Computed values

## Mg1 Pb4 Se4 Te1 in No. 160
PBEsol results
enthalpy of formation: -0.61 eV/atom

## Cd4 Cu2 La3 in No. 12
PBEsol results
enthalpy of formation: -0.25 eV/atom

## SbGaO3 in Pm-3m
RPA@r²SCAN results
enthalpy of formation: -1.29 eV/atom

## Ni2 P2 Sr1 in No. 139
HSE06 results
enthalpy of formation: -0.80 eV/atom

## S6 Sc5 in No. 12
PET-OMat-S (machine-learned potential) results
enthalpy of formation: -1.96 eV/atom

## Ag3 Si1 Te4 in No. 121
PET-OMat-S (machine-learned potential) results
enthalpy of formation: -0.09 eV/atom

## C1 Se2 in No. 167
optB86b-vdW results
remark: doubtful: it includes the strain energy of another functional's geometry
enthalpy of formation: 0.74 eV/atom

## Ge3 Y1 in No. 139
TM results
remark: doubtful: it includes the strain energy of another functional's geometry
enthalpy of formation: -0.51 eV/atom

## Pb3 Se4 in No. 55
LDA results
remark: doubtful: it includes the strain energy of another functional's geometry
enthalpy of formation: -0.27 eV/atom

## Nb1 Se4 W1 in No. 6
HSE06+D3(BJ) results
enthalpy of formation: -0.79 eV/atom

## CdZn5 in P-62m
PET-OMat-S (machine-learned potential) results
enthalpy of formation: 0.04 eV/atom

## PdPtIn3 in P2/m
PET-OMat-S (machine-learned potential) results
enthalpy of formation: -0.46 eV/atom

## Au1 Cu1 O2 in No. 166
HSE06 results
enthalpy of formation: 0.22 eV/atom

## As1 Au5 S4 in No. 2
vdW-DF-C09 results
remark: doubtful: it includes the strain energy of another functional's geometry
enthalpy of formation: 0.04 eV/atom

## Hf2ZrGe2 in P4/mbm
r2SCAN results
enthalpy of formation: -0.79 eV/atom

## O3 Ti1 V1 in No. 221
HSE06 results
remark: not the ground state; doubtful: it includes the strain energy of another functional's geometry
enthalpy of formation: -2.15 eV/atom

## NdRh2Cd in Pmma
HSE06 results
remark: doubtful: it includes the strain energy of another functional's geometry
enthalpy of formation: -0.55 eV/atom

## ordered Ga0.4Al0.6P in No. 8
SCAN+rVV10 results
remark: doubtful: it includes the strain energy of another functional's geometry
enthalpy of formation: -0.62 eV/atom

## Cr2 Rh3 in No. 139
TPSS results
remark: doubtful: it includes the strain energy of another functional's geometry
enthalpy of formation: -0.04 eV/atom

## B1 Pt6 Zr2 in No. 225
HSE06 results
enthalpy of formation: -0.88 eV/atom

## Ag1 Ni1 Sn2 in No. 11
PET-OMat-S (machine-learned potential) results
remark: doubtful: it relaxed to a cell whose proportions differ from the given one's by over 8%
enthalpy of formation: -0.02 eV/atom

## EuCuAs in P4/nmm
SevenNet-0 (machine-learned potential) results
enthalpy of formation: -0.79 eV/atom

## Ag3 Au1 Y2 in No. 99
TM results
enthalpy of formation: -0.41 eV/atom

## Ba2CdB2O6 in R-3m
WC results
enthalpy of formation: -2.49 eV/atom